| compound | symmetry | case | method | remark | result |
|---|---|---|---|---|---|
| beta-trisilicon tetranitride | - | N vacancy neighboring a Hf dopant on a Si site, at the N site with 3 Si neighbors (average distance 1.73 Å), spin moment 1 μB in the +2 charge state and 0 μB in the +1 charge state | HSE | one charge is never the lowest (negative U); one vibration describes it poorly; from an extrapolated curve; such barriers missed their lab check, and real ones can be far lower | Marcus barrier for valence-band hole capture by the +1 charge state 0.30 eV |
| zinc monoselenide (ZnSe) | - | Pb dopant on a Zn site, μ_tot(q = +2) = 0 μB, μ_tot(q = +1) = 1 μB | HISS | such barriers missed their lab check, and real ones can be far lower | Marcus-theory energy barrier to electron capture, initial charge +2 1.65 eV; classical barrier to hole trapping by the defect in charge state +1, from configuration-coordinate curves 0.04 eV; Marcus barrier for valence-band hole capture by the +1 charge state 0.02 eV |
| antiferrodistortive strontium titanium trioxide | - | Al dopant on a Ti site, μ_tot(q = 0) = 1 μB, μ_tot(q = -1) = 0 μB | DD-r2SCAN | one charge is never the lowest (negative U); depends on the cell's size; may include a distortion of the host itself; from an extrapolated curve; such barriers missed their lab check, and real ones can be far lower | Marcus-theory energy barrier to electron capture, initial charge 0 0.95 eV; classical barrier to hole trapping by the defect in charge state -1, from configuration-coordinate curves 0.06 eV; Marcus barrier for valence-band hole capture by the -1 charge state 0.07 eV |
| C | Fd-3m | Be on C's site next to interstitial H, net spin 1 μB at charge 0 and 0 μB at charge -1 | DD-r2SCAN | such barriers missed their lab check, and real ones can be far lower | Marcus barrier for valence-band hole capture by the -1 charge state 0.27 eV |
| elemental silicon (Si) | - | Se at a substitutional site neighboring S at a substitutional site, μ_tot(q = +2) = 0 μB, μ_tot(q = +1) = 1 μB | HISS | such barriers missed their lab check, and real ones can be far lower | Marcus-theory energy barrier to electron capture, initial charge +2 1.36 eV |
| 3C-carborundum | - | Cu dopant on a Si site, μ_tot(q = -1) = 2 μB, μ_tot(q = -2) = 1 μB | DD-r2SCAN | the spin is unsure; such barriers missed their lab check, and real ones can be far lower | Marcus-theory energy barrier to electron capture, initial charge -1 0.04 eV |
| monoclinic gallium sesquioxide | - | Zn dopant on a Ga site, at the Ga site with 4 O neighbors (average distance 1.84 Å), spin moment 2 μB in the +1 charge state and 1 μB in the 0 charge state, with the 0 charge state in a metastable structure | DD-r2SCAN | such barriers missed their lab check, and real ones can be far lower | Marcus-theory energy barrier to electron capture, initial charge +1 1.48 eV |
| gallium mononitride (GaN) | - | N vacancy neighboring a Mn dopant on a Ga site, μ_tot(q = +2) = 3 μB, μ_tot(q = +1) = 4 μB | HSE | such barriers missed their lab check, and real ones can be far lower | Marcus-theory energy barrier to electron capture, initial charge +2 1.24 eV; classical barrier to hole trapping by the defect in charge state +1, from configuration-coordinate curves 0.00 eV; Marcus barrier for valence-band hole capture by the +1 charge state 0.00 eV |
| h-BN | P63/mmc | C on B's site, net spin 0 μB at charge +1 and 1 μB at charge 0 | HISS | other motions may carry the capture; such barriers missed their lab check, and real ones can be far lower | Marcus-theory energy barrier to electron capture, initial charge +1 1.01 eV |
| zinc-blende GaAs | F-43m | Ga on As's site next to interstitial H, net spin 0 μB at charge +1 and 1 μB at charge 0 | HISS | the spin is unsure; such barriers missed their lab check, and real ones can be far lower | Marcus-theory energy barrier to electron capture, initial charge +1 0.43 eV; classical barrier to hole trapping by the defect in charge state 0, from configuration-coordinate curves 0.00 eV; Marcus barrier for valence-band hole capture by the 0 charge state 0.01 eV |
| α-Al2O3 | R-3c | Ge on Al's site next to a vacancy of O, net spin 0 μB at charge +3 and 1 μB at charge +2, in a metastable form at charge +2 | r²SCAN | one charge is never the lowest (negative U); the pair isn't bound at some charges; such barriers missed their lab check, and real ones can be far lower | Marcus-theory energy barrier to electron capture, initial charge +3 2.12 eV; classical barrier to hole trapping by the defect in charge state +2, from configuration-coordinate curves 0.03 eV; Marcus barrier for valence-band hole capture by the +2 charge state 0.02 eV |
| bixbyite diindium trioxide | - | In vacancy neighboring a Ga dopant on an In site, first In site 6-coordinate by O, mean 2.18 Å, second In site 6-coordinate by O, mean 2.19 Å, spin-only moments 1 μB (charge -2) and 0 μB (charge -3), charge -2 in a higher-lying local minimum | DD-r2SCAN | one charge is never the lowest (negative U); the host also self-traps holes; such barriers missed their lab check, and real ones can be far lower | Marcus barrier for valence-band hole capture by the -3 charge state 0.26 eV |